Computed values

At the DFT (LDA) level, trigonal Sr5Sb4O15 in #164 (remark: doubtful: it includes the strain energy of another functional's geometry) shows an E_f of -2.5 eV atom⁻¹.